{"compound": "lanthanum silver tin telluride (LaAgSn₂Te₄)", "space_group": "P2/m", "method": "r²SCAN+rVV10", "centre of gravity of the occupied Sn 5s states with respect to the top of the valence band [eV]": -6.20, "Sn 5p electron count per atom (filled states)": 1.9, "Te 5s electron count per atom (filled states)": 1.7, "centre of gravity of the occupied Te 5s states with respect to the top of the valence band [eV]": -11.36, "Te 5p electron count per atom (filled states)": 4.5, "centre of gravity of the occupied Te 5p states with respect to the top of the valence band [eV]": -2.80}
{"compound": "potassium thallium indium iodide (KTl₃In₂I₆)", "space_group": "C2/m", "method": "r²SCAN+rVV10", "centre of gravity of the occupied In 5s states with respect to the top of the valence band [eV]": -2.89, "In 5p electron count per atom (filled states)": 1.0, "I 5p electron count per atom (filled states)": 5.3, "centre of gravity of the occupied I 5p states with respect to the top of the valence band [eV]": -2.16}
{"compound": "scandium protactinium telluride (ScPaTe₄)", "space_group": "C2/m", "method": "r²SCAN+rVV10", "centre of gravity of the occupied Te 5s states with respect to the top of the valence band [eV]": -10.29, "Te 5p electron count per atom (filled states)": 4.3, "centre of gravity of the occupied Te 5p states with respect to the top of the valence band [eV]": -1.89}
{"compound": "strontium indium arsenide (Sr₃In₂As₄)", "space_group": "C2/c", "method": "r²SCAN+rVV10", "centre of gravity of the occupied As 4p states with respect to the top of the valence band [eV]": -2.04}